{"formula": "hydroxylated monoclinic HfO2(001), with 7.6 bridging OH per nm²", "case": "Mo atom (in MoO2; bonded to 2 O, and to 3 O of the surface) of the adsorbed product of the step O-H* + O-MoO2Cl* → (O)2MoO2* + HCl (earlier: MoO2Cl2 binds at O-H and loses Cl as HCl), coverage 0.95 per nm²", "xc": "HSE06 ΔSCF on r²SCAN+rVV10 geometries", "remark": "not checked against measurements; the product may have lower forms; less sure, as electrons probably drifted into a level that the hole pulls down; less sure for a transition metal in a compound", "Mo 3d5/2 BE shift relative to gas-phase MoO₂Cl₂ (Mo bonded to 2 O and 2 Cl) [eV]": -1.98}
{"formula": "clean Mo(110)", "case": "Mo atom (bonded to 6 C, and to 4 Mo of the surface) of intact adsorbed Mo(C6H6)2, at a coverage of 0.89/nm²", "xc": "r²SCAN ΔSCF on r²SCAN+rVV10 geometries", "remark": "not checked against measurements; partly dissociated, with a bond stretched by over 18%; less sure for a transition metal in a compound", "shift in Mo 3d5/2 core ionisation energy (binding energy plus adsorbate-free surface work function) relative to molybdenum attached to 12 C in Mo(C₆H₆)₂ gas [eV]": -0.27, "initial-state Mo 3d5/2 binding energy shift (vs. Mo bound to 12 C in gaseous Mo(C₆H₆)₂, work function of the adsorbate-free surface added) [eV]": 2.50, "final-state (FS) term of the Mo 3d5/2 CLS (ref. Mo bound to 12 C in Mo(C₆H₆)₂ gas, adsorbate-free surface WF added) [eV]": -2.77}
{"formula": "AlN(0001) surface with 3/4 of the topmost Al atoms terminated by OH and the remaining 1/4 by H₂O", "case": "Mo atom (bonded to 2 O and 2 Cl, and to O of the surface) of intact adsorbed MoO2Cl2, at a coverage of 1.00/nm²", "xc": "r²SCAN ΔSCF on r²SCAN+rVV10 geometries", "remark": "not checked against measurements; the slab has an unscreened polarization field; the surface is metastable, as it has a lower form; less sure, as electrons probably drifted into a level that the hole pulls down; less sure for a transition metal in a compound", "Mo 3d5/2 BE shift relative to gas-phase MoO₂Cl₂ (Mo bonded to 2 O and 2 Cl) [eV]": -1.85, "Mo 3d5/2 final-state shift with respect to Mo bonded to 2 O and 2 Cl in the free MoO₂Cl₂ molecule [eV]": -1.60}
{"formula": "clean Pt(111)", "case": "Mo atom (in C5MoO5; bonded to 4 C and O, and to 2 Pt of the surface) of reacted Mo(CO)6 (split into C5MoO5 (on Pt) and CO (on Pt)), at a coverage of 0.94/nm²", "xc": "r²SCAN ΔSCF on r²SCAN+rVV10 geometries", "remark": "not checked against measurements; other products may be lower; less sure for a transition metal in a compound", "Mo 3d5/2 core-level shift vs. Mo bonded to 6 C in gaseous molybdenum hexacarbonyl (adsorbate-free surface work function added) [eV]": -1.34, "initial-state part of the Mo 3d5/2 shift (relative to Mo bonded to 6 C in gaseous hexacarbonylmolybdenum, after adding the adsorbate-free surface's work function) [eV]": 1.44, "final-state (screening) part of the Mo 3d5/2 shift (relative to Mo bonded to 6 C in gaseous hexacarbonylmolybdenum, after adding the adsorbate-free surface's work function) [eV]": -2.78}